Calculated properties

OH-terminated α-cristobalite SiO2(101) with 4.9 OH nm⁻² as single silanols, reaction O-Zr(C5H5)(NMe2)(OH)* + H2O → O-Zr(C5H5)(OH)2* + HNMe2 (co-reactant's ligand exchange; following O-H* + ZrCp(NMe2)3 → O-Zr(C5H5)(NMe2)2* + HNMe2 and then O-Zr(C5H5)(NMe2)2* + H2O → O-Zr(C5H5)(NMe2)(OH)* + HNMe2; the grafted Zr is bonded to one O of the surface), 1.63 nm² supercell; r²SCAN+rVV10; E_HOMO (slab, vs. vacuum, before reaction) -5.43 eV; slab ε_LUMO referenced to the vacuum level (before reaction) -1.33 eV; post-reaction HOMO level of the slab relative to E_vac (any gaseous by-product removed) -6.55 eV; E_LUMO of the reacted slab vs. vacuum (any gas-phase product removed) -1.64 eV